Computed values

1. polar orthorhombic (Pca2_1) ZrO2, Si on 6.25% of cation sites, uncompensated O vacancies on 1.56% of O sites, 0 GPa, Zr30Si2O63 quasirandom supercell, single configuration: hybrid DFT (HSE06) (remark: not checked against measurements) VRH bulk modulus 182 GPa, Hill average of the shear modulus, μ_H 83 GPa